Calculated properties

HgBe2SSe2 in P3m1 / MS-B86bl / m_h* (harmonic average over directions) 0.359 m_0
Ta4WV in P4/mmm / PET-OMat-S (machine-learned potential) / bulk modulus B_0 194 GPa
In2ZnSnN4 in Pm / DFT-PBEsol / Voigt–Reuss–Hill shear modulus 57.35 GPa / isotropic Young's modulus in the Voigt–Reuss–Hill (VRH) scheme 151.0 GPa / Poisson's ratio (Hill) 0.317 / polycrystalline longitudinal sound velocity 5.633 km/s / v_t (polycrystal) 2.919 km/s / Debye temperature from elastic wave velocities 399.0 K
CsCaScF6 in P-6 / PET-MAD-S 1.6 (machine-learned potential) (remark: without LO-TO splitting) / maximum zone-center phonon frequency (no LO-TO splitting) 447 cm⁻¹
SiGeS2Se2 in P-3m1 / DFT (LDA) / average volume per atom 19.6 Å^3/atom
HfSnO4 in I41/amd / DFT (LDA) / calculated lowest direct bandgap 2.641 eV
Mg6AlGe in P4/mmm / LAK / electronic density of states near the Fermi level (within about 0.2 eV) 0.393 states/eV per atom
ordered In0.75Ga0.25 in Pm-3m / DFT-r2SCAN (remark: doubtful) / mean Fermi velocity ⟨v_F⟩ 11.40 10⁵ m/s
Cd3HgSeS2Te in Cm / DFT-r2SCAN / average volume per atom 28.6 Å^3/atom
MgLaScCd in F-43m, -1% [100] uniaxial strain / DFT-HSE06 / lowest Γ-point phonon frequency excluding acoustic modes (imaginary reported as negative) 97.04 cm⁻¹
BaLa2Ag3 in P4/mmm / DFT-r2SCAN / electronic density of states near the Fermi level (within about 0.2 eV) 0.861 states/eV per atom / Drude plasma energy ħω_p averaged over directions 4.223 eV / intraband plasma frequency ω_p (E ∥ ab) 4.608 eV / c-axis Drude plasma frequency 3.322 eV / product of resistivity and electron mean free path, averaged over directions 13.45 10⁻¹⁶ Ω m² / (ρλ)_ab 11.47 10⁻¹⁶ Ω m²
NaLuRuH6 in F-43m / r2SCAN+D3(BJ)-ATM / static ε_r 12.1
V2Pt3Zn in P4/mmm, -1.5% uniaxial strain along [001] / DFT (LDA) / electronic density of states near the Fermi level (within about 0.2 eV) 0.598 states/eV per atom / strain energy 2.801 meV atom⁻¹ / σ_uniaxial (tensile > 0) -4.111 GPa
AsPO4 in Cmcm / DFT-HSE06 / calculated bandgap 5.13 eV
InGaS2Se in Cmc21, -2.25% uniaxial strain along [010], other dimensions held / HSE06+D3(BJ) / calculated lowest direct bandgap 2.542 eV / strain energy 1.991 meV atom⁻¹ / σ_uniaxial (tensile > 0) -1.347 GPa
Sb2CrO2S3 in I4/mmm / SevenNet-0 (machine-learned potential) / C44 19.04 GPa / Poisson's ratio (Hill) 0.296 / polycrystalline longitudinal sound velocity 4.572 km/s / v_t (polycrystal) 2.461 km/s / Debye temperature from elastic wave velocities 322.6 K